1. clean (0001)-oriented α-Al2O3 surface, C atom (in C4H12NSi; bonded to 3 H and C; one of 2 alike) of reacted SiH3(NEt2) (split into C4H12NSi (on Al and O) and H (on Al)), adsorption density 0.73 nm⁻²: HSE06 ΔSCF on r2SCAN+rVV10 geometries (remark: not checked against measurements; other products may be lower) core-level C 1s binding-energy shift (relative to C bonded to 3 H and C in gaseous SiH3(NEt2)) -0.47 eV